Simulation summary

r2SCAN+rVV10 run on fcc Al(111)/cubic ZrB12(110) finished: ideal work of separation (W_sep) = 2.56 J/m2, shortest nearest-neighbor distance across the interface = 2.20 Å, contact potential V_c = -0.0993 eV
r2SCAN+rVV10 with HSE06 band edges run on Cu(111)/LiTaO3(10−10) stack finished: φ_Bn = 1.45 eV
r2SCAN+rVV10 run on zinc-blende AlSb(110)/orthorhombic SnS(100) finished: ideal work of separation (W_sep) = 0.370 J/m2, shortest nearest-neighbor distance across the interface = 2.24 Å, interfacial dipole shift = 1.24 eV
r2SCAN+rVV10 run on hexagonal Co(0001)/bcc W(110), fit 3 finished: ideal work of separation (W_sep) = 5.42 J/m2, shortest nearest-neighbor distance across the interface = 2.55 Å, contact potential V_c = -0.0450 eV
r2SCAN+rVV10 with HSE06 band edges run on rhombohedral Al2O3(01-12)/chalcopyrite CuBS2(101) junction finished: VBM of Al2O3 relative to CuBS2 = -3.02 eV, CBM of Al2O3 relative to CuBS2 = 2.44 eV
r2SCAN+rVV10 run on tetragonal AgInS2(101)/monoclinic ScNbO4(010) finished: ideal work of separation (W_sep) = 0.547 J/m2, shortest nearest-neighbor distance across the interface = 2.15 Å, interfacial dipole shift = 0.759 eV
r2SCAN+rVV10 run on Pt(001)/ThO2(110) stack (remark: this method failed a lab check: a work of adhesion's change between two substrates) finished: separation work = 1.55 J/m2, work of adhesion (capped at twice the metal surface energy) = 1.55 J/m2, θ_c = 112 deg
r2SCAN+rVV10 run on fcc Pt(100)/tetragonal WO3(001) finished: shortest nearest-neighbor distance across the interface = 2.01 Å, interfacial dipole shift = -0.824 eV
r2SCAN+rVV10 with HSE06 band edges run on cubic LiBr(100)/defect chalcopyrite ZnAl2Se4(001) junction, fit 2 finished: VBM of LiBr relative to ZnAl2Se4 = -2.19 eV, CBM of LiBr relative to ZnAl2Se4 = 0.712 eV
r2SCAN+rVV10 with HSE06 band edges run on cubic CaSe(100)/cubic GaAs(100) junction, fit 2 finished: VBM of CaSe relative to GaAs = -1.18 eV, CBM of CaSe relative to GaAs = 0.360 eV
r2SCAN+rVV10 run on P42/mnm MgF2(110) on 4H SiC(10-10) finished: ideal work of separation (W_sep) = 0.712 J/m2, shortest nearest-neighbor distance across the interface = 1.72 Å, interfacial dipole shift = -0.757 eV
r2SCAN+rVV10 run on P-6m2 WN(0001) on Pnma YScO3(110) finished: shortest nearest-neighbor distance across the interface = 1.84 Å, interfacial dipole shift = 3.34 eV
r2SCAN+rVV10 run on BiTeI/Sb2Te3 bilayer finished: interlayer binding energy per unit area = 12.2 meV Å⁻², van der Waals gap = 3.64 Å, dipole-induced potential step at the interface = 0.0102 eV
DFT (PBEsol) run on Mg2Pd5P2 (space group P4/mmm), (001) face finished: surface energy σ = 1.24 J/m2
r2SCAN+rVV10 with HSE06 band edges run on orthorhombic PtGe(001)/rock-salt MgO(100) interface (remark: this method failed a lab check: a barrier's change between two metals on one substrate) finished: φ_Bn = 3.26 eV, φ_Bp = 3.43 eV
r2SCAN+rVV10 run on Fm-3m LiBr(100) on Fddd Sc2S3(001) finished: ideal work of separation (W_sep) = 0.513 J/m2, shortest nearest-neighbor distance across the interface = 2.41 Å, interfacial dipole shift = -0.294 eV
DFT (r2SCAN) run on HfRuRh2In2 (space group P4/nmm) finished: shear modulus μ = 82 GPa, Young's modulus (Y) = 215 GPa
r2SCAN+rVV10 with HSE06 band edges run on hexagonal Ru(0001)/cubic NaF(100) interface (remark: this method failed a lab check: a barrier's change between two metals on one substrate) finished: φ_Bn = 4.01 eV, φ_Bp = 4.82 eV
r2SCAN+rVV10 run on V(110)/TiO2-terminated SrTiO3(001) stack finished: interlayer distance at the interface = 1.25 Å
r2SCAN+rVV10 with HSE06 band edges run on cubic CaS(100)/tetragonal Pb2ZrTiO6(110) [perovskite (100)] junction finished: VBM of CaS relative to Pb2ZrTiO6 = 0.843 eV
r2SCAN+rVV10 run on tetragonal LiOH(001)/chalcopyrite CuBS2(101) finished: ideal work of separation (W_sep) = 0.414 J/m2, shortest nearest-neighbor distance across the interface = 2.03 Å, interfacial dipole shift = -1.67 eV
r2SCAN+rVV10 with HSE06 band edges run on cubic BaSnO3(100)/orthorhombic BiInO3(110) junction finished: VBM of BaSnO3 relative to BiInO3 = -1.22 eV, CBM of BaSnO3 relative to BiInO3 = -2.47 eV
r2SCAN+rVV10 run on monoclinic YNbO4(010)/monoclinic LaNbO4(22-1) finished: ideal work of separation (W_sep) = 1.27 J/m2, shortest nearest-neighbor distance across the interface = 2.28 Å, interfacial dipole shift = 0.210 eV
DFT (r2SCAN) run on Hf3P (space group I-4) finished: net magnetic moment μ = 0.00 μB per atom
DFT (r2SCAN) run on PbSn3O8 (space group P2/m), partner: Au(111) finished: work of adhesion W_ad on Au(111) (r2SCAN) = 0.67 J/m2
r2SCAN+rVV10 run on Fd-3m NdMg2(111) on P63/mmc K3Sb(10-10), fit 2 finished: shortest nearest-neighbor distance across the interface = 3.15 Å, interfacial dipole shift = 2.11 eV
r2SCAN+rVV10 run on MoTeS/WTe2 bilayer (remark: unreliable, as it has next to no gap) finished: interlayer binding energy per unit area = 18.1 meV Å⁻², van der Waals gap = 3.59 Å, dipole-induced potential step at the interface = 0.222 eV
r2SCAN+rVV10 with HSE06 band edges run on Ag(110)–1L-MoTe2 interface (remark: this method failed a lab check: a barrier's change between two contacts, against spectra) finished: φ_Bn = 0.404 eV, φ_Bp = 0.972 eV
r2SCAN+rVV10 run on L21 Co2FeAl(110)/tetragonal InGaAs2(112) [zincblende (110)] (remark: this method failed a lab check: work of separation) finished: ideal work of separation (W_sep) = 2.17 J/m2
r2SCAN+rVV10 run on Y5C2Te3 (space group P-6m2) finished: E_form = -1.20 eV atom⁻¹
r2SCAN+rVV10 with HSE06 band edges run on Fd-3m MgAl2O4(110) on Fd-3m Si(110) finished: VBM of MgAl2O4 relative to Si = -4.33 eV, CBM of MgAl2O4 relative to Si = 1.83 eV
r2SCAN+rVV10 run on orthorhombic ScGe(001)/rhombohedral Sb2TeSe2(0001) (remark: this method failed a lab check: work of separation) finished: ideal work of separation (W_sep) = 0.767 J/m2